{"formula": "Cd1 Pb2 Te3", "sg": "Immm", "xc": "r²SCAN", "calculated band gap [eV]": 0.00}
{"formula": "Au1 Co1 Sn4", "sg": "P4/mmm", "case": "(101) surface plane, 14.8 Å thick film", "xc": "HSE06", "calculated band gap [eV]": 0.00}